{"formula": "hydroxylated monoclinic HfO2(-111), with 2.3 terminal OH and 2.3 bridging OH per nm²", "case": "F atom (bonded to Xe, and to Hf of the surface) of intact adsorbed XeF2, coverage 0.76 per nm²", "xc": "r2SCAN+rVV10", "remark": "at best metastable, as a reacted form is lower", "internuclear distance of the fluorine-xenon bond [Å]": 2.08, "d(F–Hf_surf) [Å]": 2.26, "vertical offset Δz from the highest non-H atom of the pre-adsorption surface [Å]": 0.4}
{"formula": "pristine W(110)", "case": "TaCl5 adsorbed on a full inhibitor layer of butanethiol (bound by BuSH → C4H9* + S* + ½ H2; 2.7 per nm²), surface cell area 1.48 nm²", "xc": "r2SCAN+rVV10", "remark": "it binds more strongly between the inhibitors", "minimum interatomic distance between Ta of the adsorbed molecule and H of the inhibitor layer [Å]": 3.17, "z(Ta, precursor) − z(top heavy atom, undisturbed layer) [Å]": 1.6, "net charge of the adsorbed molecule by Bader charge analysis [e]": -0.37}
{"formula": "Si substituting for Al at the Σ7 (321)[-111] symmetric tilt grain boundary in CsCl-type RuAl", "case": "substituting for Al 2.2 Å from the boundary plane, one solute atom per 1.00 nm²", "xc": "r²SCAN", "remark": "not checked against measurements", "E_seg relative to a substitutional site in bulk RuAl (negative if bound) [eV]": -0.03}
{"formula": "Zn and Zr co-doped wurtzite AlN (16.7% and 16.7% of cation sites, respectively)", "case": "(0001) growth plane, -2% biaxial strain, disorder represented by a single quasi-random Al32Zn8Zr8N48 supercell", "xc": "LDA", "remark": "not checked against measurements", "a [Å]": 3.136, "lattice parameter c [Å]": 5.108}
{"formula": "alpha-quartz SiO2", "sg": "P3221", "case": "As on Si's site next to F on O's site, in its lowest form at each charge", "xc": "DD-r2SCAN", "remark": "not checked against measurements", "lowest principal value of the force dipole tensor at defect charge q = -2, Fermi level at the top of the valence band (positive when it dilates the crystal) [eV]": -2.7, "middle eigenvalue of the elastic dipole tensor, charge state -2, E_F at the valence band maximum (positive for lattice expansion) [eV]": 1.0, "P_max(q = -2, E_F = E_VBM), largest eigenvalue of the elastic dipole tensor (positive = expansion) [eV]": 8.4}
{"formula": "amorphous multicomponent oxide with In, Ga and Zn cations in a mole ratio of 5:1:3", "case": "Zn atom (neighbours O at 1.93, 2.01, 2.09 and 2.17 Å; nearest metal Zn at 2.92 Å; 2.03 Å from the defect) at an O vacancy (charge +2; the missing O was bonded to 1 In, 1 Ga and 2 Zn; nearest metals Zn at 2.0 Å, Zn at 2.3 Å, In at 2.6 Å, Ga at 2.9 Å and Ga at 3.2 Å)", "xc": "r²SCAN", "remark": "not checked against measurements; a learned potential made the glass; includes a lasting rearrangement of the glass; without the cell's charged background, about 0.2 eV higher per unit of positive charge; with the core hole its sign may differ", "initial-state zinc 1s core-electron binding energy minus its mean value in the film without defects [eV]": 0.68, "defect-induced initial-state shift in the Zn 1s binding energy of the same atom [eV]": 0.65}
{"formula": "2H-MoS2", "case": "Ag interstitial, under the most favourable growth conditions for the dopant, Δμ_Ag = 0 eV relative to the elemental phase", "xc": "r2SCAN+rVV10 with HSE06 band edges + a hydrogenic model with r2SCAN's band mass", "remark": "a lower state may be missing; not checked against measurements", "formation energy at the VBM for charge state 0 [eV]": 2.43}
{"formula": "a-InGaZnO4 (cooling rate 270 K/ps)", "case": "In atom (neighbours O at 2.04, 2.09, 2.10, 2.18 and 2.33 Å; nearest metal Ga at 2.98 Å; 4.19 Å from the defect) at an O vacancy (charge +1; the missing O was bonded to 2 In and 1 Ga; nearest metals Ga at 2.0 Å, In at 2.3 Å, In at 2.6 Å, Zn at 2.8 Å and In at 3.1 Å)", "xc": "HSE06 on r2SCAN geometries", "remark": "a learned potential made the glass; this form is never the stable one in HSE06", "spin-up minus spin-down s-electron count in the atomic PAW sphere [electrons]": 0.006, "atomic p spin population (PAW sphere) [electrons]": 0.002, "atomic d spin population ρ_d within the PAW radius [electrons]": 0.000}
{"formula": "rock-salt AlN doped with 33.3 at.% Er (cation basis)", "case": "zero external stress, random alloy modelled by one Al32Er16N48 SQS", "xc": "HSE06 on r2SCAN+rVV10 geometries", "remark": "this method missed its lab check; 4f levels left out", "theoretical band gap (counting any defect levels) [eV]": 2.81}
{"formula": "overlayer of CN species on the ZrSi2(021) slab terminated by Si atoms (bulk axes c < a < b)", "case": "supercell area of 0.92 nm²", "xc": "rev-vdW-DF2", "remark": "not checked against measurements; lies above a mixture of thinner and denser layers in rev-vdW-DF2", "adsorbate formation energy, averaged over all adsorbates at 4.4/nm², with respect to CH4(g), NH3(g) and H2(g) [eV]": 2.12, "adsorbate formation energy, averaged over all adsorbates at 6.6/nm², with respect to CH4(g), NH3(g) and H2(g) [eV]": 2.30}
{"formula": "gaseous MoOBr2", "case": "name: dibromooxomolybdenum", "xc": "ωB97X-D3(BJ)", "distance between the molybdenum and oxygen atoms [Å]": 1.637, "central atom–ligand distance d(Mo–Br) [Å]": 2.408, "∠Br–Mo–Br [deg]": 120, "Br–Mo–O angle [deg]": 120}
{"formula": "an isolated pair of neutral Zr and Re atoms", "case": "lowest electronic state found, head-on collision, by centre-of-mass energy", "xc": "scalar-relativistic r2SCAN", "remark": "not checked against measurements", "minimum interatomic separation R_min in a collision at 300 eV [Å]": 0.938, "minimum interatomic separation R_min in a collision at 1000 eV [Å]": 0.706, "minimum interatomic separation R_min in a collision at 3000 eV [Å]": 0.520}
{"formula": "the gas-phase dissociative electron attachment e⁻ + VOCl → VCl + O⁻", "xc": "r2SCAN-D4//ωB97X-D3(BJ)", "remark": "not checked against measurements", "thermochemical threshold E_th(0 K) [eV]": 4.97}
{"formula": "ZrSi", "sg": "Cmcm", "case": "native Si interstitial", "xc": "PBEsol + transition-state theory with r2SCAN vibrations", "remark": "the same calculation in r2SCAN missed its lab check on diffusion in compounds", "log10 of the defect diffusion coefficient along the a axis in cm²/s at 300 °C": -14.6}
{"formula": "gas-phase reaction Al(N(CH3)2)2(CH3O) → AlH(N(CH3)2)(CH3O) + CH3NCH2", "xc": "r2SCAN+rVV10//PBE0-D3(BJ)", "remark": "the same calculation in ωB97M-V missed its lab check on main-group barriers; the saddle lies below the separated products", "Eyring activation enthalpy at 298 K (single step) [kJ mol⁻¹]": 159.4}
{"formula": "surface step H2O* + Cl* → HCl* + OH* on the Ni/Si-terminated (111) face of NiSi", "xc": "RPBE//rev-vdW-DF2", "remark": "not checked against measurements", "energy change of the surface reaction, each species adsorbed on its own [eV]": 0.41}